Computed values

- Cu₂Ti, (10-10) film, thickness ≈ 7 Å, Ir substituted for the outermost Cu: r²SCAN density of states within about 0.2 eV of the Fermi level 0.824 states/eV per atom
- Cu₂CaSrP₂ (P3̄m1, no. 164), (112̄0) face, thickness t = 6.0 Å: HSE calculated band gap 1.12 eV
- Pb₂SrO₂Cl₂ (C2/m, no. 12), neutral Sr vacancy, 28-atom host supercell, chemical potentials taken from the elemental phases: DFT-LDA (remark: doubtful: it includes the strain energy of another functional's geometry) defect formation energy 8.05 eV
- Ga₂AuPdCa, (100) film, film thickness ~8 Å, plane indexed on the ordered lattice, Cd replacing the outermost Au atoms: GGA-PBEsol density of states within about 0.2 eV of the Fermi level 0.565 states/eV per atom
- Ni₂Y₃Si₂ (Immm, no. 71), (100) face, thickness t = 8.0 Å: HSE calculated band gap 0.00 eV
- CaSr₄Ba (P4/mmm, no. 123), (110) face, thickness t = 6.7 Å: r²SCAN+SOC (remark: doubtful: the cells may differ in a second way, such as a distortion that only some of them made, so their differences needn't come from the stated change) density of states within about 0.2 eV of the Fermi level 1.404 states/eV per atom
- WB2 (R-3m), (11-20) surface, 11.7 Å film: HSE density of states within about 0.2 eV of the Fermi level 0.166 states/eV per atom
- Y2Pd3ZnSi4 (P-4m2), Co substituting for Pd (4-fold site), 1 in 12: r²SCAN substitution energy 1.11 eV
- Cs2GeBr6 (Fm-3m), (110) surface, 3.8 Å film: HSE calculated band gap 2.74 eV
- AlIn₂ (C2/c, no. 15): GGA-PBEsol energy of formation 0.08 eV/atom
- Zn₄AuPtLa₂ (Amm2, no. 38), Co-on-Pt substitution, 1 out of 4: r²SCAN+rVV10 density of states within about 0.4 eV of the Fermi level 0.516 states/eV per atom
- Nb₄Ta₃CN₆ (I4mm, no. 107), O-on-N substitution (site 3 of 6), doped with 16.7% oxygen: HSE density of states within about 0.4 eV of the Fermi level 0.323 states/eV per atom
- Pd₂Ni₄Co₆Fe₃ (Cm, no. 8): EAM (force field) elastic Debye temperature 353.9 K
- Ta₄ZrC₅ (I4/mmm, no. 139), (110) face, thickness t = 9.0 Å: GGA-PBEsol work function 3.48 eV; vs lab value: Ta0.8Zr0.2C (alloy): work function 4.01 eV (polycrystal, 1800 K, effective work function for A = 120 A/cm2/K2, vacuum hot-pressed, thermionic emission)
- VIrRh2 (P4/mmm), neutral C interstitial, 32-atom cell, from the pure elements: optB86b-vdW (remark: doubtful: it includes the strain energy of another functional's geometry) defect formation energy 1.24 eV
- Rh₄P₄SeS₃ (R3, no. 146): GGA-PBEsol energy of formation -0.79 eV/atom
- ZnBeS₂ (I4̄2d, no. 122), neutral Zn vacancy, 32-site supercell: r²SCAN+rVV10 calculated widest gap near the Fermi level 2.715 eV, calculated gap between filled and empty levels 0.000 eV
- Rb2Ag2ZrSe2Te2 (C2), neutral Se-on-Ag antisite (site 2 of 2), 36-atom cell, from the pure elements: GGA-PBEsol defect formation energy 1.25 eV
- SnZr₂ (P4/nmm, no. 129), Sb-on-Sn substitution, 1 out of 8: r²SCAN+D3(BJ)-ATM+SOC density of states within about 0.4 eV of the Fermi level 0.748 states/eV per atom
- SnPb₄Se₂Te₃ (I4mm, no. 107), (100) face, thickness t = 4.4 Å: WC (remark: doubtful: it includes the strain energy of another functional's geometry) surface energy 0.30 J/m2
- Ga₂Ni₄Sr (I4/mcm, no. 140): MACE-MPA-0 (machine-learned potential) energy of formation -0.34 eV/atom
- Ta₂S₃ (P6₃22, no. 182), Sb-on-Ta substitution (site 1 of 3), 1 out of 24: GGA-PBEsol density of states within about 0.4 eV of the Fermi level 0.423 states/eV per atom
- Mo₂WTa₃N₄ (P4mm, no. 99), neutral W antisite on the Mo site (14-fold site), 40-site supercell: MS-PBEl density of states within about 0.4 eV of the Fermi level 0.314 states/eV per atom
- In₂Ti₅N₃ (R3̄m, no. 166), Ge-on-In substitution, 1 out of 8: r²SCAN substitution energy -0.05 eV
- CrNi2 (I4/mmm), (001) surface, 5.3 Å film: HSE density of states within about 0.2 eV of the Fermi level 0.753 states/eV per atom
- TaB₂ (I4₁/amd, no. 141), (100) face, thickness t = 6.4 Å: r²SCAN surface energy 2.50 J/m2
- CrMo₂VN₄ (P3m1, no. 156), neutral vanadium antisite on the Mo site (site 1 of 2), 32-site supercell: r²SCAN density of states within about 0.4 eV of the Fermi level 0.373 states/eV per atom, spin polarisation near the Fermi level -7.08 %, net spin moment of the cell 11.11 μB, largest spin moment on one atom 2.361 μB
- Rh₆BaSi₄ (P6̄m2, no. 187), Sn-on-Si substitution (9-fold site), doped with 25% tin: HSE density of states within about 0.4 eV of the Fermi level 0.243 states/eV per atom
- Ga₃Cu₄ScO₈ (P2/m, no. 10), neutral O vacancy (site 3 of 4), 32-site supercell: r²SCAN mean outward shift of the defect site's first shell of neighbours -0.130 Å, largest shift of a host atom 0.589 Å
- Sn₃Ru₂Ti₃ (P6̄2m, no. 189), (101̄0) face, thickness t = 12.6 Å: r²SCAN surface energy 1.70 J/m2
- Co₃Nb (Pmmn, no. 59), (100) face, thickness t = 8.2 Å: GGA-PBEsol mean distance to the nearest neighbour 2.458 Å, distance between the film's outermost nuclei 6.069 Å, shortest distance between two atoms 2.416 Å
- Cu₅Rh₂ (C2/c, no. 15), (001) face, thickness t = 10.0 Å: GGA-PBEsol density of states within about 0.2 eV of the Fermi level 1.079 states/eV per atom